DFT results

Formula, Space group, Theory, Remark, Result
ThCr2Si2-type SrCo2P2, I4/mmm, DFT (r2SCAN), -, density 5.39 g/cm³; energy above competing phases -72 meV/atom; cohesive energy 4.45 eV/atom; states at Fermi level 0.47 per eV per atom
In2 Na1 Pt1, Fm-3m, DFT (PBE), -, net moment 0.00 μB/atom
Cu1 H1 Ho1 P1, P4/nmm, hybrid DFT (HSE06), 4f levels left out, calculated band gap 0.00 eV
Ge1 Lu2 Te1, R-3m, r2SCAN+rVV10, -, energy of formation -1.27 eV/atom
Al1 Mo2 Si5 Tc1, I4mm, time-dependent LDA, -, main peak of electron energy loss by TDDFT 21.4 eV
Ag2 Li2 Pt1, R-3m, DFT (r2SCAN), -, volume 15.3 Å³/atom
As2 B1 K1 Na2, I4/mmm, r2SCAN+rVV10, -, "lowest optical vibration at Γ 48 cm⁻¹; highest vibration at Γ, with the longitudinal shift 1074 cm⁻¹"
Al3 Fe4 Os2 Ta3, I4/mmm, DFT (r2SCAN), -, density 12.67 g/cm³; energy above competing phases 18 meV/atom; cohesive energy 6.19 eV/atom
Be1 K2 Na2 P2, R-3m, r2SCAN+rVV10, -, volume 27.6 Å³/atom
Ga1 P3 Sn1 Zn1, Cc, hybrid DFT (HSE06), -, energy of formation -0.34 eV/atom
Mo1 Nb1 Pb2 Se4, Pmm2, rev-vdW-DF2, -, volume 24.0 Å³/atom
Cl6 Cu3 Sc1, R-3, DFT (r2SCAN), -, volume 23.2 Å³/atom
lead nickelate (PbNiO3), R-3, r2SCAN+U, -, volume 12.0 Å³/atom
LiMgPdCu, F-43m, DFT (r2SCAN), -, net moment 0.00 μB/atom
NaSbS2, R-3m, DFT (r2SCAN), -, net moment 0.00 μB/atom
As1 S3 Sc4, I4/mmm, DFT (r2SCAN), -, calculated band gap 0.00 eV
Ca1 Cl6 Eu1 Sn1, P3m1, r2SCAN+rVV10, -, density 3.67 g/cm³; cohesive energy 4.02 eV/atom
half-Heusler MgAuSn, F-43m, "r2SCAN, from the optical spectrum", -, plasma energy of the free electrons 6.78 eV
GaGeSiAs, R3m, DFT (r2SCAN), -, volume 22.0 Å³/atom
Pt9Si, Cmmm, DFT (r2SCAN), -, volume 15.7 Å³/atom
As1 In3 S1 Se2, Pmn21, HSE06+D3, -, net moment 0.00 μB/atom
Ir6GeP2, Immm, DFT (r2SCAN), -, density 16.14 g/cm³; energy above competing phases 54 meV/atom; cohesive energy 6.27 eV/atom; states at Fermi level 0.45 per eV per atom
gamma-Ge3N4, Fd-3m, DFT (r2SCAN), -, net moment 0.00 μB/atom
ordered BiI0.5Br0.5, C2/m, r2SCAN+rVV10, -, density-of-states mass of the electrons 0.37 mₑ; electron mass in the lightest direction 0.11 mₑ; electron mass in the heaviest direction 2.10 mₑ; electrons' distance to the next band at their edge 0.81 eV; density-of-states mass of the holes 0.56 mₑ; hole mass in the lightest direction 0.28 mₑ